Computed values

compound & space group & case & theory & remark & result \\
\hline
Cu₃PS₄ (copper thiophosphate) & I4̄2m & - & r2SCAN+rVV10 & - & net magnetization 0.0 μB per atom \\
Nb₆As₇(0001) surface & P6̄m2 & - & r²SCAN & - & work function φ 5.1 eV \\
Co₃B (tricobalt boride) & Pnma & (111) facet & r²SCAN & - & work function φ 4.5 eV \\
Rh₅IrAs₃ & Imm2 & - & r²SCAN & - & formation energy from the elements -0.4 eV/atom \\
Cs₂Ca₆Au₂PbSb₃ & P4mm & - & r2SCAN+rVV10 & - & G 13 GPa; elastic modulus 33 GPa \\
AlCrO₃ & R32 & - & HSE & - & computed minimum direct energy gap 5.14 eV; crystal density 4.66 g/cc; decomposition energy ΔE_d (compound minus competing phases) 19 meV per atom \\
Ti3RuO8 & Pmmm & - & r²SCAN & - & formation energy from the elements -2.8 eV/atom \\
Hf₂ZrN₄(112) surface & I4̄2d & - & r²SCAN & - & surface energy σ 2.1 J/m^2 \\
PbTaSbO6 & P312 & - & r²SCAN & - & crystal density 7.60 g/cc; decomposition energy ΔE_d (compound minus competing phases) 50 meV per atom; atomization energy per atom 5.45 eV/atom \\
Sr₃(BO₃)₂ (strontium orthoborate) & C2/c & ISPIN = 1 & r²SCAN & - & formation energy from the elements -3.1 eV/atom \\
Ba₃Sr₃Be₂O₈ & R32 & - & an optimally tuned hybrid (PBE-based) & - & tuned fraction of short-range exact exchange 25.4 %; quadratic spread of the Wannier function used to tune the functional 1.57 Å² \\
MgIn₁₄TcO₂₄ & P1̄ & - & HSEsol & - & computed minimum direct energy gap 2.20 eV; crystal density 7.03 g/cc; decomposition energy ΔE_d (compound minus competing phases) 13 meV per atom \\
ReAu3AlSi & P4/nmm & - & r²SCAN & - & net magnetization 0.0 μB per atom \\
KErS₂ & R3̄m & - & HSE & 4f levels left out & computed minimum direct energy gap 4.13 eV \\
LiBaP & P63/mmc & - & HSE & - & formation energy from the elements -1.1 eV/atom \\
Sr₃Pd₂O₅ & Immm & - & r²SCAN & - & cell volume per atom 15 Å3/atom \\
Li2SrO2 & Pnma & - & an estimate of Ce³⁺'s light (r2SCAN+U ΔSCF and a learned potential's force constants, scaled to measurement) & - & estimated photon energy of 5d → 4f emission from trivalent cerium 2.54 eV \\
Na3PtAg2Sn3 & Cmc21 & - & r²SCAN & - & crystal density 7.07 g/cc; decomposition energy ΔE_d (compound minus competing phases) 69 meV per atom; atomization energy per atom 2.94 eV/atom; D(E_F) 0.31 per eV per atom \\
Y2W2O7 & I41/a & - & r2SCAN+U & - & net magnetization 0.4 μB per atom \\
MgPd₂As & Pnma & - & r²SCAN & - & cell volume per atom 17 Å3/atom \\
SrHfTeO₆ & P312 & - & r²SCAN & - & formation energy from the elements -2.6 eV/atom \\
LiAgF₄ & Cmc2₁ & - & r2SCAN+rVV10 & - & decomposition energy ΔE_d (compound minus competing phases) 39 meV per atom \\
BiGaS₃ & P3̄m1 & - & r2SCAN+rVV10 & - & B_0 36 GPa \\
Ta₃AuC₂(0001) surface & P3̄m1 & - & r²SCAN & - & work function φ 4.8 eV \\